Computed values

## Be₆Mn₈O₂₄SSeSi₆ (space group P23)
PBEsol results
remark: not the ground state
G_Hill: 43.04 GPa
Young's modulus (Voigt–Reuss–Hill average): 115.6 GPa
highest Gamma-point phonon wavenumber of the calculated cell: 981.8 cm-1
maximum site-projected spin moment: 4.153 Bohr magnetons
mixing enthalpy with respect to P4̄3n Be₃Mn₄Si₃O₁₂S and P4̄3n Be₃Mn₄Si₃O₁₂Se: 0.724 meV per atom
Poisson's ratio (Voigt–Reuss–Hill average): 0.343

## Sr-Au-Bi compound Sr₄Au₃Bi (space group I4/mmm), Ag at the Au position (site 1 of 2), sublattice concentration 1/15
r²SCAN results
substitution energy E_sub: 0.94 eV

## Sc2VAsO8 (space group I-4m2)
mBEEF results
m_e*: 2.00 m_e

## NiCu2Al3 (space group P4/mmm)
PBEsol results
cell volume per atom: 12.5 Å³/atom